First-principles data

In2PAs (P3m1), neutral P vacancy defect (site 3 of 4), 48-atom cell by DFT (PBEsol) (remark: doubtful) -> net spin magnetic moment per cell 0.244 Bohr magnetons, largest local spin magnetic moment μ_spin 0.018 Bohr magnetons
CuNiCo2 (I-4m2), (1 0 0) slab, 5.3 Å film by hybrid DFT (HSE06) (remark: doubtful) -> spin polarisation of the electronic states near the Fermi level 33.35 %
Cr4W (I4/m) by DFT (PBEsol) -> compression modulus 285 GPa
Sn8Pt3Ni5 (C2/m) by DFT (PBEsol) -> compression modulus 136 GPa
TiMnO4 (P2/c), (001) surface, 4.9 Å film by HISS (remark: not the ground state) -> net spin moment 0.50 μ_B/atom
AlInSc4N6 (Pmm2), substitutional C impurity at the N site (site 1 of 6), 1 in 24 by r2SCAN+D3(BJ) -> net spin magnetic moment per cell 1 Bohr magnetons, largest local spin magnetic moment μ_spin 0.425 Bohr magnetons
Hf3ZrS8 (R-3m), sheet, 2 layers by r2SCAN+rVV10 -> electron affinity (EA) 5.26 eV
Hf4VS8Se2 (Cm), sheet, 2 layers by HSE06+D3(BJ) (remark: doubtful: the reference from which the result counts may be unsound) -> electron affinity (EA) 5.64 eV
Hf4TeSe3H4I4 (R3m) by r2SCAN+D3(BJ) -> average volume per atom 21.2 Å^3/atom
double perovskite AuAgCs2Cl6 (I4/mmm), (1 0 0) slab, 14.4 Å film by DFT (PBEsol) -> theoretical bandgap 0.93 eV
Cu2HgSiS4 (Pmn21), Te substituting for Si, 1 in 4 by hybrid DFT (HSE06) -> theoretical maximum gap around the Fermi energy 1.518 eV, theoretical energy gap between occupied and unoccupied states 1.518 eV
Al3Cr (I4/mmm), substitutional Mo impurity at the Cr site, 1 in 8 by PBEsol+DMFT -> largest long-lived d-shell local moment in the paramagnetic state 1.925 Bohr magnetons, largest instantaneous d-electron local moment 2.604 Bohr magnetons